First-principles data

Cr3S4-type Co3Se4; r²SCAN+rVV10; ħω_p (minimum over directions) 0.70 eV; free-carrier plasma frequency along the direction where it is highest 0.94 eV; ωp,a 0.93 eV; b-axis plasma energy ħω_p 0.70 eV; ħω_p,c 0.86 eV; rms Fermi velocity 2.09 10⁵ m/s
PdSbTe (P213); r²SCAN; ħω_p (minimum over directions) 3.71 eV; free-carrier plasma frequency along the direction where it is highest 3.71 eV; ωp,a 3.71 eV; b-axis plasma energy ħω_p 3.71 eV; ħω_p,c 3.71 eV; rms Fermi velocity 5.47 10⁵ m/s